First-principles data

ordered Sn₀.₅Ge₀.₅Se₂, ultrathin sheet, in-plane εxx = εyy = +1.2% by HSEsol => CBM depth below vacuum 5.51 eV
ordered Sb₂Se₁.₅Te₁.₅, ultrathin sheet, uniaxially strained by +0.75% along a shortest lattice vector by LAK => CBM depth below vacuum 4.42 eV
ZrS2, sheet by PBEsol => CBM depth below vacuum 5.34 eV
Bi₂S₃, ultrathin sheet by LDA => CBM depth below vacuum 4.62 eV
Sn2CO2, sheet, +1.5% biaxial strain in its plane by WC => CBM depth below vacuum 6.24 eV
BrNSn₂, ultrathin sheet by PBE => CBM depth below vacuum 4.74 eV
CdCl2, sheet, +1.6% biaxial strain in its plane by LAK => CBM depth below vacuum 3.96 eV
Bi3SbTe6, sheet by HSE06+D3(BJ) => CBM depth below vacuum 4.22 eV